{"compound": "Al₃Ni", "space_group": "Pnma", "system": "vacancy–N defect pair (V_{Al}–Nᵢ), aluminum vacancy on the 8d site", "method": "PBEsol + defect scattering theory", "remark": "not checked against measurements; only metastable, as the same atoms are lower as a pair", "average residual resistivity per at.% over crystal directions, dilute limit [μΩ cm per at.%]": 44.0}
{"compound": "α-cristobalite SiO₂(101) pre-covered with 4.9 F/nm² and then loaded with 3.7 HF/nm²", "system": "recoil ejection of SiF2(OH) from the surface, T = 0 K, supercell area 1.63 nm², outward normal recoil of the whole SiF₂(OH) species, with its Si atom 1.03 Å deeper than the topmost atom and 1 Si–O bond to the surface", "method": "r2SCAN molecular dynamics", "remark": "not checked against measurements; the threshold for a recoil of one of its atoms alone could be quite different", "threshold recoil energy [eV]": 13.1, "threshold recoil energy normalized to the frozen-atom removal energy": 1.96}
{"compound": "bare, unpassivated (100) MgO", "system": "O atom (bonded to C and Al, and to Mg of the surface) of intact adsorbed AlMe2(OiPr), 0.71 nm⁻² coverage", "method": "HSE06 ΔSCF on r2SCAN+rVV10 geometries", "remark": "not checked against measurements", "O 1s XPS chemical shift vs. the O atom bonded to C and Al in gas-phase dimethylaluminium isopropoxide (DMAI) [eV]": -1.20}
{"compound": "w-AlN", "system": "Li–Ge defect pair (Li_{Al}–Ge_{Al}), charge +1, spin 1, about C1 symmetry, nucleus: Al with 4 N at 1.86 to 1.89 Å, 1.89 Å from the atom with the most spin", "method": "DD-PBE0 on HSE06 geometries", "remark": "the ground state is unsure", "N↑ − N↓ in the atom's Voronoi cell [electrons]": -0.002}
{"compound": "a-GaZnO (Ga:Zn = 1:2)", "system": "Zn atom (bonded to 4 O at 1.92 to 2.00 Å), melt-quench model no. 7, without defects", "method": "r2SCAN with semicore states", "remark": "such values missed their lab check; a learned potential made the glass", "C_Q (e²qQ/h) of ⁶⁷Zn [MHz]": 28.7}
{"compound": "Ru(10-10) at a terrace loading of 1.1 Cl/nm²", "system": "etch step *RuCl2 + *Cl → RuCl3(g) (the Ru is an adatom, and takes Cl from the terrace), simulation cell with a 0.92 nm² cross-section parallel to the surface", "method": "RPBE//r2SCAN+rVV10", "remark": "not checked against measurements; its electronic state is in doubt; r2SCAN+rVV10's magnetism here may be an artefact", "reaction energy with the adsorbed products as the final state [eV]": 0.45}
{"compound": "a-SnO₂:H_i", "system": "average over sites", "method": "HSE06 + transition-state theory with r2SCAN prefactors", "remark": "a learned potential made the glass; not checked against measurements; only 4 of 18 sites gave a value; in r2SCAN it would probably ionise first at some sites; a larger cell would probably lower r2SCAN's barrier at some sites", "common logarithm of the jump frequency in s⁻¹, lowest-barrier step from H on a metal to a hydroxyl group, charge -1, 100 °C": 4.2, "common logarithm of the jump frequency in s⁻¹, lowest-barrier step from H on a metal to a hydroxyl group, charge -1, 250 °C": 6.8, "common logarithm of the jump frequency in s⁻¹, lowest-barrier step from H on a metal to a hydroxyl group, charge -1, 400 °C": 8.3}
{"compound": "(001)-stacked superlattice of perovskite-structured CaTiO₃ and CaHfO₃", "system": "m = 1 and n = 1 cation layers, stress σ = 0, P21", "method": "r2SCAN+rVV10", "remark": "not checked against measurements", "O character of the VBM": 0.94, "Hf character of the VBM": 0.05, "Ti character of the CBM": 0.91, "O character of the CBM": 0.07}
{"compound": "wurtzite GaN", "space_group": "P63mc", "system": "Cd on Ga's site next to Si on Ga's site, charge +1, spin 1/2, about C1 symmetry, nucleus: Cd with 4 N at 2.13 to 2.27 Å, part of the defect, 2.27 Å from the atom with the most spin", "method": "r2SCAN on HSE06 geometries", "remark": "the isotropic part lacks core polarization", "A_iso(¹¹¹Cd) [MHz]": 286, "axial hyperfine parameter b of ¹¹¹Cd (defined by A∥ = a + 2b) [MHz]": -34.9}
{"compound": "the reaction N2H4* → 2 NH2* on Ir(111) precovered with 1.9 hfac per nm²", "system": "1.61 nm² cell, hfac: hexafluoroacetylacetonate", "method": "RPBE//rev-vdW-DF2", "remark": "the barrier may be too low, as DFT didn't follow the whole path", "intrinsic activation energy of the surface step, from the adsorbed reactant [eV]": 0.41}
{"compound": "Ca-doped polar orthorhombic (Pca2_1) ZrO₂ with Ca on 3.12% of cation sites, compensating vacancies on 1.56% and uncompensated vacancies on 3.12% of the O sites", "system": "at zero stress, one Zr₃₁CaO₆₁ SQS realization, spatially uniform switching, roles of polar and spacer layers exchanged", "method": "r2SCAN+rVV10", "remark": "an electronic state is unsure", "mean anion displacement relative to the cations [Å]": 0.543, "mean effective charge of an anion over its switching displacement [e]": -2.06}
{"compound": "SiH₃CH₃* → CH₃* + SiH₃* on C54-TiSi₂(111) (Si-terminated) with 17.6 Ti/nm² preadsorbed", "system": "1.36 nm² of surface per periodic cell", "method": "harmonic transition-state theory on RPBE//rev-vdW-DF2", "remark": "the program warned about an electronic state; an adsorbed state may be short-lived; the barrier may be far too high, as the path may not begin at the reactant's lowest pose; the path may rise further; only an estimate, as no saddle converged; further bonds break past the saddle", "lg(k_rev/s⁻¹) at 300 °C, site-normalised, unit coverages": -4.0}